First-principles data

r2SCAN+rVV10 run on K2PtCl6-type rubidium hexachlorotitanate finished: enthalpy of formation = -2.19 eV atom⁻¹; vs lab value: formation enthalpy -1767 kJ/mol
DFT (r2SCAN) run on SrAu9Zn3 (space group C2/m) finished: electric field gradient Vzz at Sr = -0.60 ×10²¹ V/m², EFG asymmetry (Sr) = 0.35, absolute value of eQV_zz/h at the strontium nucleus = 4.45 MHz, max. NQR freq. (Sr) = 0.735 MHz
r2SCAN+rVV10 run on Tl2BiGaO4 (space group Pmn2_1) finished: me* along a = 0.32 m_0, electron effective mass along the c axis = 0.85 m_0, me*[010] = 2.0 m_0
DFT (r2SCAN) run on Y6RuZn5 (space group Cmmm) finished: V/N = 22.0 A^3/atom
DFT (r2SCAN) run on VFe3Ga (space group Cmcm) finished: second-order elastic constant C11 = 284 GPa, second-order elastic constant C12 = 111 GPa, second-order elastic constant C13 = 49.6 GPa, second-order elastic constant C22 = 203 GPa, second-order elastic constant C23 = 126 GPa, second-order elastic constant C33 = 270 GPa
r2SCAN+rVV10 run on LaScSb (space group P4/nmm) finished: V/N = 28.4 A^3/atom
r2SCAN+rVV10 run on Ca2BiAs (space group P4/mmm) finished: L* (CIELAB colour) = 83, colour parameter a* = -2, CIELAB b* = 31, chroma C* = 31
DFT (r2SCAN) run on Zr4Ga2CN (space group P-3m1) finished: reflectance at 450 nm = 51 %, reflectance at 550 nm = 52 %, reflectance at 633 nm = 53 %, reflectance at 650 nm = 53 %
r2SCAN+rVV10 run on KAsSeS (space group Cc) finished: energy above the convex hull = 7 meV per atom, cohesion energy = 3.18 eV atom⁻¹, density ρ = 3.21 g/cm³
DFT (r2SCAN) run on AgCrO4 (space group P2_1/c) finished: average Bader charge of Ag = 1.17 e, average Bader charge of Cr = 2.19 e, average Bader charge of O = -0.84 e
DFT (r2SCAN) run on Ba6AuZn2N (space group P2_1/c) finished: N 2p PDOS per atom integrated over occupied states = 4.8, DOS-weighted average of E − EF over occupied N 2p states = -1.96 eV
DFT (r2SCAN) run on Y2Au4CdIn (space group P4/mmm) finished: Im ε_inter at ħω = 0.5 eV = 75, Im ε_inter at ħω = 0.75 eV = 50, Im ε_inter at ħω = 1 eV = 35, Im ε_inter at ħω = 1.25 eV = 26, Im ε_inter at ħω = 1.5 eV = 20, Im ε_inter at ħω = 2 eV = 8.9
r2SCAN+rVV10 run on Cs3AcPu2Se6 (space group C2/m) finished: NN Pu–Se separation = 2.96 Å, NN Ac–Se separation = 3.10 Å, NN Cs–Se separation = 3.55 Å
DFT (r2SCAN) run on spinel magnesium indium oxide finished: ratio of bulk to shear moduli (K/G) = 2.27, longitudinal sound velocity vL = 6.30 km/s, transverse acoustic velocity = 3.32 km/s, Debye velocity = 3.71 km/s, Debye characteristic temperature = 473 K, minimum phonon thermal conductivity = 1.3 W/m-K
r2SCAN+rVV10 run on Eu2CuAuBi2 (space group P3m1) finished: magnitude of the Eu spin magnetic moment with spin-orbit coupling = 6.83 μB, total spin moment M_spin with spin–orbit coupling (SOC) = 13.98 μB per formula unit
r2SCAN+rVV10 run on C10H20ClNO3 (space group Cc) finished: N 2p PDOS per atom integrated over occupied states = 2.6, band center ε_2p − E_VBM of occupied N states = -5.63 eV, Cl 3p PDOS per atom integrated over occupied states = 5.7, band center ε_3p − E_VBM of occupied Cl states = -0.32 eV
DFT (r2SCAN) run on Rb4AgZn3F12 (space group Im-3m) finished: volume magnetization μ0M = 0.040 T, spin polarisation P(EF) = -100 %
r2SCAN+rVV10 run on La4PdSe2S (space group P2/m) finished: second-order elastic constant C44 = 43.2 GPa, second-order elastic constant C55 = 34.7 GPa, second-order elastic constant C66 = 31.6 GPa, second-order elastic constant C15 = -5.5 GPa, second-order elastic constant C25 = 13.5 GPa, second-order elastic constant C35 = 3.9 GPa
DFT (r2SCAN) run on Ti4NbNi5Sn5 (space group R3m) finished: V/N = 17.3 A^3/atom
DFT (r2SCAN) run on Y5Ir4In (space group P4/mmm) finished: reflectance at 450 nm = 40 %, reflectance at 550 nm = 46 %, reflectance at 633 nm = 58 %, reflectance at 650 nm = 58 %
DFT (r2SCAN) run on SrPuNbO6 (space group P-31c) finished: V/N = 15.4 A^3/atom
DFT (r2SCAN) run on LiEu4(CN2)3I3 (space group P6_3/mmc) finished: mh* along c = 25 m_0
DFT (r2SCAN) run on FeIr (space group Pnma) finished: ρλ product along the least favorable axis = 28.1 ×10⁻¹⁶ Ω m²
r2SCAN+rVV10 run on C7H4NO4Rh (space group P2_1/c) finished: NN H–C separation = 1.08 Å, NN C–O separation = 1.15 Å, NN N–O separation = 1.35 Å, NN Rh–C separation = 1.83 Å
DFT (r2SCAN) run on Ru2MnAl (space group Fm-3m) finished: NN Ru–Al separation = 2.57 Å, NN Ru–Mn separation = 2.57 Å
r2SCAN+rVV10 run on Rb8As2Se (space group Immm) finished: V/N = 38.3 A^3/atom
r2SCAN+rVV10 run on arsenic triiodide (space group P-31m) finished: VB1–VB2 splitting = 0.00 eV
DFT (r2SCAN) run on Sc6PtGa2 (space group Immm) finished: Ga–Ga nearest-neighbor distance = 2.43 Å, NN Sc–Ga separation = 2.67 Å, NN Sc–Pt separation = 2.82 Å
DFT (r2SCAN) run on C36 TaZn2 (space group P6_3/mmc) finished: Zn–Zn nearest-neighbor distance = 2.41 Å, NN Ta–Zn separation = 2.90 Å
r2SCAN+rVV10 run on SrPb2O2Te (space group P21/m) finished: enthalpy of formation = -1.61 eV atom⁻¹
DFT (r2SCAN) run on Rb2PdF6 (space group Fm-3m) finished: NN Pd–F separation = 1.92 Å, NN Rb–F separation = 3.03 Å
r2SCAN+rVV10 run on KLi2AsSe4 (space group I-42m) finished: m*_DOS (electrons) = 0.51 m_0, electron effective density of states (Nc) at 300 K = 9.1e+18 cm⁻³, CB1–CB2 separation = 2.42 eV, effective mass (holes) = 1.6 m_0, density of states effective mass of holes = 1.5 m_0, effective valence band density of states (300 K) = 4.5e+19 cm⁻³